r2SCAN+rVV10 run on Si₂Sb₂Te (P3̄, No. 147) finished: formation energy from the elements = 0.04 eV per atom
r²SCAN run on W₂FePd (P4/mmm, No. 123) finished: formation energy from the elements = 0.18 eV per atom
HSE06 run on Zr₂WN₄ (P6₃/m, No. 176) finished: cell volume per atom = 12.1 Å3/atom
r²SCAN run on AlOsO₄ (P1̄, No. 2) finished: cell volume per atom = 9.6 Å3/atom